Calculated properties

AgRh<sub>2</sub>Zn<sub>3</sub> [Cmmm] | PBEsol | volume: 13.7 Å^3/atom
InLuO<sub>2</sub>Y [I4mm] | r2SCAN | average DOS within approximately ±0.2 eV of the Fermi level: 0.386 states/eV per atom
SnGeTe3 [P-31m] | LDA | formation energy: -0.12 eV/atom
Ca<sub>2</sub>NiPd [Fm-3m], on the lattice of Ca2PtPd | WC (remark: doubtful) | average v<sub>F</sub>: 4.164 10⁵ m/s | largest local spin magnetic moment μ<sub>spin</sub>: 0.000 μB